Calculated properties

a-Ge14Si19Se31S36 (at.%) by r2SCAN meta-GGA (remark: a learned potential made the glass) → ε_s 5.781
a-Si0.72Y0.28O0.89N0.65 by r2SCAN meta-GGA (remark: a learned potential made the glass) → ε_s 9.690
a-SiO2–Al2O3 (84.4 mol% SiO2, 15.6 mol% Al2O3) by r2SCAN meta-GGA (remark: a learned potential made the glass) → ε_s 4.649
a-SnO2–ZnO–MgO–In2O3 (57 mol% SnO2, 21.8 mol% ZnO, 17.6 mol% MgO, 3.6 mol% In2O3) by r2SCAN meta-GGA (remark: a learned potential made the glass) → ε_s 13.688
a-TiO2–Al2O3–La2O3 (77.3 mol% TiO2, 12.3 mol% Al2O3, 10.4 mol% La2O3) by r2SCAN meta-GGA (remark: a learned potential made the glass) → ε_s 24.589
a-Al0.75Si0.16Y0.09O0.81N0.52 by r2SCAN meta-GGA (remark: a learned potential made the glass) → ε_s 10.019
a-HfO2–ZrO2–SiO2 (55 mol% HfO2, 29 mol% ZrO2, 16 mol% SiO2) by r2SCAN meta-GGA (remark: a learned potential made the glass) → ε_s 17.686
a-In2O3-SnO2-Ga2O3 (molar ratio 35.9:47.3:16.8) by r2SCAN meta-GGA (remark: a learned potential made the glass) → ε_s 14.326
amorphous Sn44In29Ga27 oxide by r2SCAN meta-GGA (remark: a learned potential made the glass) → ε_s 14.741
amorphous Ga90Hf10 oxide by r2SCAN meta-GGA (remark: a learned potential made the glass) → ε_s 12.538
a-HfO2–La2O3–TiO2 (69 mol% HfO2, 14.9 mol% La2O3, 16.1 mol% TiO2) by r2SCAN meta-GGA (remark: a learned potential made the glass) → ε_s 22.159
amorphous Ga45In30Zn25 oxide by r2SCAN meta-GGA (remark: a learned potential made the glass) → ε_s 13.330
a-Ta2O5–GeO2 (39.9 mol% Ta2O5, 60.1 mol% GeO2) by r2SCAN meta-GGA (remark: a learned potential made the glass) → ε_s 12.451
a-HfO2–ZrO2–Al2O3 (49.5 mol% HfO2, 43 mol% ZrO2, 7.5 mol% Al2O3) by r2SCAN meta-GGA (remark: a learned potential made the glass) → ε_s 20.593
a-HfO2–La2O3–SiO2 (83.9 mol% HfO2, 7.5 mol% La2O3, 8.6 mol% SiO2) by r2SCAN meta-GGA (remark: a learned potential made the glass) → ε_s 18.203
a-Ge31Te16Se53 (at.%) by r2SCAN meta-GGA (remark: a learned potential made the glass) → ε_s 13.262
a-Ge5Se78S17 (at.%) by r2SCAN meta-GGA (remark: a learned potential made the glass) → ε_s 7.339
a-Nb2O5–La2O3–ZrO2 (26.7 mol% Nb2O5, 26 mol% La2O3, 47.3 mol% ZrO2) by r2SCAN meta-GGA (remark: a learned potential made the glass) → ε_s 23.071
amorphous Al55Hf34Mg11 oxynitride with 5% N by r2SCAN meta-GGA (remark: a learned potential made the glass) → ε_s 13.491
amorphous Ge26Te66S8 by r2SCAN meta-GGA (remark: a learned potential made the glass) → ε_s 22.824
a-Ta2O5–La2O3 (82 mol% Ta2O5, 18 mol% La2O3) by r2SCAN meta-GGA (remark: a learned potential made the glass) → ε_s 20.123
amorphous Hf84Zr16 oxide by r2SCAN meta-GGA (remark: a learned potential made the glass) → ε_s 19.136
a-Y2O3–Al2O3–ZrO2–HfO2 (25 mol% Y2O3, 17.9 mol% Al2O3, 32.9 mol% ZrO2, 24.3 mol% HfO2) by r2SCAN meta-GGA (remark: a learned potential made the glass) → ε_s 18.163
a-Si0.59La0.27Al0.14O1.35N0.3 by r2SCAN meta-GGA (remark: a learned potential made the glass) → ε_s 10.545
glassy silicon boron oxynitride (B/(Si+B) = 0.37, N/(N+O) = 0.12) by r2SCAN meta-GGA (remark: a learned potential made the glass) → ε_s 4.134
a-La2O3–SiO2–Ta2O5 (42.2 mol% La2O3, 43.8 mol% SiO2, 14.1 mol% Ta2O5) by r2SCAN meta-GGA (remark: a learned potential made the glass) → ε_s 17.219
a-SiO2–B2O3 (72.6 mol% SiO2, 27.4 mol% B2O3) by r2SCAN meta-GGA (remark: a learned potential made the glass) → ε_s 3.624
a-HfO2–Al2O3–La2O3 (63 mol% HfO2, 23.3 mol% Al2O3, 13.7 mol% La2O3) by r2SCAN meta-GGA (remark: a learned potential made the glass) → ε_s 18.434
a-In2O3–SnO2–ZnO–WO3 (28.2 mol% In2O3, 37.2 mol% SnO2, 26.9 mol% ZnO, 7.7 mol% WO3) by r2SCAN meta-GGA (remark: a learned potential made the glass) → ε_s 16.648
a-Ge19Se6S75 (at.%) by r2SCAN meta-GGA (remark: a learned potential made the glass) → ε_s 5.365
a-Ge18Sb29Te22S31 (at.%) by r2SCAN meta-GGA (remark: a learned potential made the glass) → ε_s 26.304
a-Al2O3–B2O3–ZrO2–CaO (49.6 mol% Al2O3, 13 mol% B2O3, 22.8 mol% ZrO2, 14.6 mol% CaO) by r2SCAN meta-GGA (remark: a learned potential made the glass) → ε_s 10.328